First-principles data

Crystal  Method  Remark  Forward barrier E_a,fwd, referenced to the adsorbed reactant [eV]
loss of one H atom from adsorbed SiHI3 to the surface, forming SiI3* and H*, on Si-terminated WSi2(112) in the tetragonal phase  rev-vdW-DF2  this method missed its lab check; a pose with a barely broken bond is lower; further bonds break past the saddle  0.17